{"formula": "YAuZn", "sg": "P6̄2m", "xc": "r2SCAN", "bulk modulus [GPa]": 95}
{"formula": "Sc4CuAl12", "sg": "Im-3m", "xc": "r2SCAN", "R(450 nm) [%]": 56, "R(550 nm) [%]": 63, "R(633 nm) [%]": 61, "R(650 nm) [%]": 61}
{"formula": "Li₂BaTiS₄", "sg": "I4̄2m", "xc": "r2SCAN shifted to the HSE06 gap", "lowest photon energy with direct absorption coefficient α_dir ≥ 1 μm⁻¹ [eV]": 3.23, "theoretical offset of the absorption onset above the band gap [eV]": 0.06, "lowest photon energy with direct absorption coefficient α_dir ≥ 10 μm⁻¹ [eV]": 3.64, "linear absorption coefficient (direct transitions, 589 nm) [per μm]": 0.00, "limiting efficiency of a 0.5-micrometre-thick solar cell based on the direct absorption spectrum [%]": 2.6}
{"formula": "LuMn₄Al₈", "sg": "I4/mmm", "xc": "r2SCAN", "density of states at the Fermi energy [per eV per atom]": 0.27}
{"formula": "W3Ga", "sg": "Pm-3n", "xc": "r2SCAN", "volume [Å^3/atom]": 15}
{"formula": "LaAlGe₂", "sg": "Cmcm", "xc": "r2SCAN", "400–700 nm absorption cross section per volume of a sphere in water in the small-particle limit [μm²/μm³]": 13, "700–1350 nm absorption cross section per volume of a sphere in water in the small-particle limit [μm²/μm³]": 4.4}
{"formula": "C₁₁H₁₁N₃", "sg": "C2", "xc": "r2SCAN+rVV10", "average net Bader charge per C atom [e]": 0.19, "average net Bader charge per H atom [e]": 0.17, "average net Bader charge per N atom [e]": -1.31}
{"formula": "Y₂Pd₃Al₅", "sg": "Ibam", "xc": "r2SCAN", "volume [Å^3/atom]": 18}